Calculated properties

TPSS predicts that the neutral Vac(Hf) defect in Hf2TiCN2 in P-3m1 (supercell size: 24 atoms) has a density of states within about 0.4 eV of the Fermi level of 0.277 states/eV per atom. DFT (PBE) gives WV3O8 in Pmmm a density of states within about 0.4 eV of the Fermi level of 0.512 states/eV per atom, a spin polarisation near the Fermi level of 72.20 % and a largest spin moment on one atom of 1.552 μB. r2SCAN+SOC gives the neutral Vac(Al) defect in Zr2Al in I4/mcm (supercell size: 24 atoms) a density of states within about 0.4 eV of the Fermi level of 0.966 states/eV per atom. DFT (PBE) gives the neutral Vac(Nb) defect in A15 Nb3Os in Pm-3n (supercell size: 32 atoms) a density of states within about 0.4 eV of the Fermi level of 0.784 states/eV per atom. DFT (PBEsol) gives Ni6AsP2 in P-6 a density of states within about 0.4 eV of the Fermi level of 0.551 states/eV per atom and an energy of mixing from Ni2P and Ni2As in the P-62m structure of -18.51 meV/atom. DFT (PBE) predicts that the neutral C(N) defect in HfNbCN in R3m (supercell size: 28 atoms) has a density of states within about 0.4 eV of the Fermi level of 0.314 states/eV per atom. DFT (PBE) gives the As(Ge) defect (site 5 of 5) in SnGe4 in Imm2 (As doping level: 6.25%) a density of states within about 0.4 eV of the Fermi level of 0.148 states/eV per atom. WC predicts that the Fe(Si) defect (site 6 of 7) in SnSi7C6Ge2 in Pm (Fe doping level: 14.3%) has a density of states within about 0.4 eV of the Fermi level of 0.204 states/eV per atom and a spin polarisation near the Fermi level of -26.96 %. DFT (PBEsol) gives BiRuAl2O6 in R3 (remark: doubtful) a density of states within about 0.4 eV of the Fermi level of 0.361 states/eV per atom and a spin polarisation near the Fermi level of -71.17 %. DFT (PBE) gives the Bi(Sn) defect in kesterite-type CNTSe (substituted fraction x = 1/4) a density of states within about 0.4 eV of the Fermi level of 0.618 states/eV per atom. r2SCAN meta-GGA predicts that the neutral Vac(Sb) defect in SrCuSb in P6_3/mmc (supercell size: 24 atoms) has a density of states within about 0.4 eV of the Fermi level of 0.242 states/eV per atom. r2SCAN meta-GGA predicts that the B(C) defect (next to 6 Ti) in Ti7WC4 in R3m (substituted fraction x = 1/8) (remark: doubtful: the average over energy may be far from the value at the Fermi level itself, and can even change the other way) has a density of states within about 0.4 eV of the Fermi level of 0.562 states/eV per atom.